Computed values

Formula	Case	Functional	Smallest adsorbate–substrate C–C separation [Å]	Shortest distance from the molecule's O to the surface's Ti [Å]	Shortest distance from the molecule's C to the surface's Ti [Å]	Δd_max(C–O)/d0 upon adsorption [%]	sum of the Bader net atomic charges over the adsorbed molecule [e]
bare (100) face of TiC	tricarbonyl(2,3-dimethylbutadiene)ruthenium adsorbed, 1.21 nm² periodic slab model	r²SCAN+rVV10	1.41	2.11	2.31	12	-1.00